Simulation summary

According to DFT (PBEsol), wurtzite AlN with 16.7% B and 16.7% Lu on the cation sublattice (zero stress, single Al32B8Lu8N48 SQS, homogeneous polarization switching via the nonpolar h-BN-like phase) (remark: not checked against measurements) has an activation barrier for ferroelectric switching of 237.5 meV per formula unit, an energy of the switched state referenced to the as-built state, dopants staying on the same sites of -17.2 meV per formula unit and a half the switched polarization along c of 122.4 μC/cm². At the rev-vdW-DF2//r2SCAN+rVV10 level, the reaction Cl(g) → Cl(surface) on 1.9 Cl/nm² adsorbed on the initially bare 4H-SiC (11-20) surface (1.07 nm² supercell) (remark: r2SCAN+rVV10 missed its lab check on metals) shows a cumulative average reaction energy up to this coverage, starting from zero of -3.58 eV. According to r2SCAN meta-GGA, InSb (space group F-43m) doped with 2.3×10²⁰ cm⁻³ Te occupying 1.56% of the Sb sublattice (neutral dopants in a periodic supercell, undoped r2SCAN+rVV10 lattice parameters) (remark: the same calculation in HSE06 missed its lab check) has a spin-orbit-induced relative change in m*_opt of the undoped host at equivalent rigid-band electron doping of 0.0 %. At the LAK with a full core hole on r2SCAN geometries level, an O atom (neighbours Ga at 1.87 Å (which has 4 O), Zn at 1.90 Å (4 O), Zn at 2.03 Å (4 O); 3.64 Å from the defect) at an O vacancy (charge 0; the missing O was bonded to 1 Ga and 2 Zn; nearest metals Zn at 1.3 Å, Ga at 1.6 Å, Zn at 2.2 Å, Zn at 3.4 Å and Ga at 3.4 Å) in a-Ga-Zn-O (cation ratio Ga:Zn = 1:2) (remark: such values missed their lab check; a learned potential made the glass) shows an O K-edge onset energy relative to that of the same atom in the defect-free cell of -0.33 eV and an O K-edge XAS centroid shift vs. the same atom in the defect-free structure of 0.20 eV. According to r2SCAN meta-GGA, Hf0.5Zr0.5O2:Sr (Pca2₁, 3.12% cation-site substitution, 1.56% of O sites vacant for charge balance) ((111) film under 0% biaxial strain, one quasirandom Zr16Hf15SrO63 supercell, lowest of the unconstrained polarization-reversal paths found, 32 f.u. reversed) (remark: not checked against measurements) has an activation barrier for ferroelectric switching of 46.9 meV per formula unit. At the r2SCAN+rVV10//rev-vdW-DF2 level, cyclo[CH(SiCl3)CHCHCHCH] adsorbed on Mo/Si-terminated tetragonal MoSi2(110) (remark: the same calculation in rev-vdW-DF2 missed its lab check; some starts fell apart, so it may be short-lived) shows a chemisorption or physisorption energy (negative if bound) of -1.93 eV and a ΔE_form (ref. HCl(g), SiH4(g), CH4(g), H2(g)) of 2.15 eV. At the HSE06 ΔSCF on r2SCAN geometries level, the point defect Sb_Cd in cadmium(II) telluride (CdTe) (charge +1, atom: Te with 3 Cd at 2.89 Å and 1 Sb at 2.97 Å, 3.0 Å from the defect) (remark: such values missed their lab check, which had only other elements) shows a ΔE_B(Te 3d) relative to the perfect crystal of 0.32 eV. According to ωB97M-V//r2SCAN+rVV10, the reaction Zn(PMe3)* + 2 F* → ZnF2(PMe3)(g) at the added Zn atom (originally bonded to 5 F) on (110) ZnF2 with one additional ZnF2 unit (1.65 nm² supercell) (remark: not checked against measurements; a state may be metastable) has an energy required for desorption of the etch product of 3.29 eV. At the LAK on r2SCAN geometries level, an O atom (bonded to 3 In and 1 Zn; 3.09 Å from the defect) at an O vacancy holding one H (charge +1; as H on metal; the missing O was bonded to 2 In and 2 Zn; nearest metals Zn at 1.9 Å, Zn at 1.9 Å, In at 2.1 Å, In at 2.5 Å and Zn at 3.7 Å) in non-crystalline In–Ga–Zn oxide with [In]:[Ga]:[Zn] = 3:1:1 (remark: such values missed their lab check; a learned potential made the glass) shows a C_Q (e²qQ/h) of ¹⁷O of -1.47 MHz. According to TASK on r2SCAN geometries, Zn2SnO4 (P4122) with 6.25% of the Sn atoms replaced by Hf (7.7×10²⁰ cm⁻³) (neutral dopants in a periodic supercell, undoped r2SCAN lattice parameters, without SOC) (remark: not checked against measurements) has a conduction-band velocity normalised to the undoped value, after correction for supercell folding, at the energy to which one electron per dopant would fill the band of 0.99, a conduction-band spectral weight after unfolding, at the energy one electron per impurity atom would reach of 97 %, a fraction of conduction-band weight on hafnium at the level one electron per dopant would fill to of 0.3 % and a conduction-band character from the original atom on the dopant site before substitution, at the one-electron-per-dopant Fermi level of 1.5 %. According to transition-state theory with Eckart tunneling on ωB97M-V//ωB97X-D3(BJ), the gas-phase reaction of (1,3-butadiene)(cyclopentadienyl)rhodium with PH3 to form Rh(CH2CHCHCH2)(PH2) and cyclopentadiene (remark: this method missed its lab check on rates) has a log₁₀[k_∞(100 °C)/(cm³ molec⁻¹ s⁻¹)] of -33.2, a log₁₀[k_∞(200 °C)/(cm³ molec⁻¹ s⁻¹)] of -29.0, a log₁₀[k_∞(300 °C)/(cm³ molec⁻¹ s⁻¹)] of -26.3 and a log₁₀[k_∞(400 °C)/(cm³ molec⁻¹ s⁻¹)] of -24.3. At the HISS level, a regular O atom near the interface of Si4O5N2 on Si(001) (0.2 Å into the Si from interface 1, total charge +1, reaction: H in a bond of the channel → H on the interface's O) (remark: one path at one site in one model; an end point may not be fully relaxed; the reactants have a lower arrangement; not checked against measurements) shows a ΔE = E_final − E_initial of -0.25 eV. At the r2SCAN+rVV10 level, a C atom (in a molecule with no bond to the surface; bonded to 3 H and C; one of 3 alike) of intact adsorbed (3-aminopropyl)triethoxysilane on hydroxyl-terminated α-Al2O3(0001) at a bridging OH coverage of 15.3 nm⁻² (coverage = 0.73/nm2) shows a bond length d(C-H) of 1.09 Å, a bond distance R(C–C) of 1.51 Å and a vertical position with respect to the top non-H surface atom prior to adsorption of 3.4 Å. According to HSE06-D3(BJ)//r2SCAN+rVV10, the reaction N-H* + N-Si(NH2)3* → (N)2Si(NH2)2* + NH3 (condensation; following N-H* + SiCl4 → N-SiCl3* + HCl and then N-SiCl3* + NH3 → N-SiCl2(NH2)* + HCl and then N-SiCl2(NH2)* + NH3 → N-SiCl(NH2)2* + HCl and then N-SiCl(NH2)2* + NH3 → N-Si(NH2)3* + HCl; the grafted Si is bonded to one NH of the surface) on (0001) surface of β-Si3N4 covered with NH2 (6.0 nm⁻²) and NH (6.0 nm⁻²) (cell area 1.50 nm²) (remark: not checked against measurements) has an energy of reaction including desorption of the gaseous product of 0.50 eV. At the PBEsol on r2SCAN geometries level, Au substituting for Ta in amorphous Ta50Si20N30 (average over sites) (remark: not checked against measurements; a learned potential made the glass; only 1 site gave a value; sites were chosen for an easy hop of the host's atom) shows an E_b(solute–V_Ta), neighbouring pair, positive for attraction of 0.64 eV. At the harmonic transition-state theory on RPBE//rev-vdW-DF2 level, dissociation of adsorbed SiH3CH3 into adsorbed CH3 and SiH3 on the Si-terminated (111) surface of C54 TiSi2 carrying 5.9 I atoms per nm² (supercell area of 1.36 nm²) (remark: the surface itself rearranges; the layer has a lower arrangement that the search missed; DFT didn't follow the whole path) shows a log10 of the reverse rate coefficient in s⁻¹ per surface site at 300 °C, for unit coverages of the reacting species of -1.3. According to HSE06 hybrid DFT, a Si atom (bonded to 3 O at 1.61 to 1.63 Å and 1 Si at 2.48 Å; 1.2 Å from the defect's centre; 2.1 Å into the amorphous SiO2 from the interface) at an O vacancy (charge 0; 1.0 Å into the amorphous SiO2 from the interface) in a stack of Si(111)–SiO2 interface (remark: one small model of the interface) has an IAO partial charge on Si in the ground state of 1.50 e. At the optB88-vdW//rev-vdW-DF2 level, the reaction Ru(C6H6)(chd)* → Ru(C6H6)* + chd* on Al-terminated RuAl(100) precovered with 22.3 Ru per nm² (1.61 nm² cell, chd: 1,3-cyclohexadiene) (remark: the same calculation in rev-vdW-DF2 missed its lab check on clean surfaces' barriers; the search may have missed a lower arrangement of the layer; no saddle, and the path may rise further) shows an apparent activation energy along the proposed path, relative to the reactant in the gas phase of -4.98 eV. According to rev-vdW-DF2, CHNCH* → CHNC* + H* on Pt(111) (remark: not checked against measurements) has a ΔE_r (each adsorbed species calculated separately) of 0.21 eV. According to r2SCAN meta-GGA, an As dangling bond backed by one each of As, Ga and In, with a SH group added, near the interface of Al2O3 on As-terminated In0.5Ga0.5As(001) (0.9 Å beneath the top (001) surface of In0.5Ga0.5As, As-terminated, in contact with Al2O3, interface 1) (remark: one site in one model; one charge is only metastable; a lower structure may be missing; the passivant also bonds to other atoms; the passivant doesn't stay bonded at the defect; the defect moves or rebonds away from this site; the same calculation in HSE06 missed its lab check) has a Fermi level position above the In0.5Ga0.5As VBM where the stable charge state changes between 0 and -1 of 0.54 eV and a Fermi level position above the In0.5Ga0.5As VBM where the stable charge state changes between 0 and -2 of 0.44 eV. At the r2SCAN + transition-state theory level, interstitial H in amorphous In-Ga-Zn oxide (In:Ga:Zn = 4:1:1) (174-atom sample no. 4) (remark: a learned potential made the glass; the activation energy is too high, to judge by measurements) shows a log10 diffusion coefficient (cm²/s) of the defect with charge +1 at T = 100 °C of -19.1. At the r2SCAN meta-GGA level, a Ga atom (bonded to 5 O; 3.81 Å from the defect) at an O vacancy holding one H (charge +1; as H on metal; the missing O was bonded to 1 In and 2 Ga; nearest metals Ga at 1.8 Å, In at 2.2 Å, Ga at 2.5 Å, Ga at 3.4 Å and Ga at 3.8 Å) in non-crystalline In–Ga–Zn oxide with [In]:[Ga]:[Zn] = 2:3:1 (remark: such values missed their lab check; a learned potential made the glass) shows a NQCC C_Q for Ga-71 of 22.8 MHz and an EFG asymmetry parameter η of 0.21. At the HSE06 hybrid DFT level, a Sc_Hf-Va_O pair in monoclinic hafnium(IV) oxide (O site with 4 Hf ligands, mean bond length 2.20 Å, net spin moment 0 μB when the charge is -1 and 1 μB when it is -2) (remark: the pair isn't bound at some charges; the host also self-traps holes; such values missed their lab check) shows a 0 K emission peak width (FWHM) for capture of a VBM hole by the -2 charge state of 0.46 eV. At the ωB97M-V/SMD//B3LYP-D4 level, the wet-etch step in which aqueous HF2⁻ breaks the Ge-Si bond of the SiGe cluster model GeH2F-SiH3 (associative attack at 1 molar etchant, with 3 more water molecules included explicitly) (remark: this method missed its lab check) shows a complexation free energy at 25 °C (reactant complex minus separated reactants) of 13.1 kJ mol⁻¹, a Gibbs energy change from the separated reactants to the first intermediate (adduct) at 25 °C of 15.1 kJ mol⁻¹, a Gibbs free energy of the second intermediate (bond cleaved, new group on the central atom) relative to the separated reactants at 25 °C of 148.2 kJ mol⁻¹ and a Gibbs free energy of the product complex relative to the separated reactants at 25 °C of -19.7 kJ mol⁻¹. According to r2SCAN meta-GGA, an In atom (with a share of the trapped electrons; neighbours O at 2.09, 2.23, 2.31 and 2.49 Å; nearest metal Ga at 3.34 Å; 3.39 Å from the defect) at interstitial H (charge -1; as a hydroxyl; nearest metals Ga at 2.6 Å, In at 2.7 Å, In at 2.7 Å, In at 2.8 Å and Ga at 3.0 Å) in a-In-Ga-O (cation ratio In:Ga = 2:1) (remark: a learned potential made the glass; it may ionize in a larger cell; metals trap two of the electrons, and in HSE06 such forms are almost never as stable as charge +1) has a defect-induced increase in the s-electron population of the atom's sphere of 0.20. According to optB88-vdW on rev-vdW-DF2 geometries, an ordered monolayer of the carboxylic acid C13H26O2 (R-COOH → RCOO* + ½ H2, R = dodecyl) on bare WC(0001), ending in W (1-molecule cell, 4.55 molecules/nm²) (remark: this kind of calculation missed its lab check; such changes were mostly too negative; noisy by about 0.05 eV; a carboxylate has bent over, and binds through its carbon too) has a coating-induced work function change of -0.52 eV. At the rev-vdW-DF2//r2SCAN+rVV10 level, the reaction HF(g) → HF(surface, split or whole) on AlN (0001) slab carrying 0.75 F per top Al plus 1.0 adsorbed HF per nm² (1.00 nm² supercell) (remark: not checked against measurements; a rebuilt layer, which a real surface needn't reach; the polar slab has an unscreened field) shows a cumulative average reaction energy up to this coverage, starting from zero of -1.50 eV. At the r2SCAN ΔSCF on r2SCAN+rVV10 geometries level, a surface Cu atom (bonded to O and H, and to C of the adsorbate; 0.7 Å below the adsorbate-free surface's top heavy atom) beside reacted SiH2(NHtBu)2 (split into C8H21N2Si (on Cu and O) and OH (with O from the slab, with no bond to the surface)) on bare Cu2O (111) substrate (coverage = 0.81/nm2) (remark: its lab check passed, but had no case like this; another termination may be more stable; the surface is metastable, as it has a lower form; includes a rearrangement of the slab; its calibration, in a metal, may not carry over; other products may be lower; less sure for a transition metal in a compound) shows a binding energy E_b of the copper 2p3/2 level with respect to the vacuum level of the surface without adsorbates (calibrated to one measured line) of 937.63 eV. At the HSE06-D3(BJ)//r2SCAN+rVV10 level, the ligand transfer F* + Ga(CH3)3 → CH3* + GaF(CH3)2, which hands CH3 to a top In atom (originally bonded to 6 F) on (01-12)-oriented InF3 surface (1.17 nm² supercell) (remark: not checked against measurements; a ligand has nearly transferred in the adsorbed state) shows an adsorption energy E_ads prior to reaction, with negative values for exothermic adsorption of -1.32 eV. At the LC-ωPBE-D3(BJ)/SMD//B3LYP-D4 level, the aqueous cleavage of the Si-N bond of SiH(OH)2-NHSiH3 (a cluster model of silicon nitride) by HF with H3PO4 (3 further explicit waters, etchant at 1 mol/L, its parts already together, associative path) (remark: this method missed its lab check; the change with temperature is unreliable; ωB97M-V's Si-N barriers are far below those from measured etch rates) shows a log10 k (Eyring, per bond, k in s⁻¹, 80 °C, 1 M preassociated etchant) of 5.5 and a log10 k (Eyring, per bond, k in s⁻¹, 160 °C, 1 M preassociated etchant) of 4.9. According to r2SCAN on r2SCAN+rVV10 geometries, a C atom (in C5H5; bonded to H and 2 C, and to 2 Ta of the surface; one of 4 alike) of the adsorbed product of the step RuCp2 → Ru(C5H5)* + C5H5* on bare Ta(110) (coverage 0.81 per nm²) (remark: the product may have lower forms) has a Bader charge on C in the ground state of -0.41 e, a q_Bader(C) with the core hole (hole charge included) of -1.18 e, an extra electrons in the adsorbate's Bader volumes with the core hole relative to the ground state (overestimate of charge transfer) of 0.80 and a spread of the C 1s initial-state shifts across like atoms (highest minus lowest) of 0.27 eV. At the r2SCAN meta-GGA level, a N_O-Zn_Sn pair in rutile tin(IV) oxide (most stable geometry for each charge state) (remark: not checked against measurements) shows an E(2+/0) - E_VBM of 1.25 eV, a shift per unit pressure of the (+2/0) defect level measured from the valence band edge, E_T − E_V of -8 meV/GPa and a pressure coefficient of E_C − ε(+2/0) of 62 meV/GPa.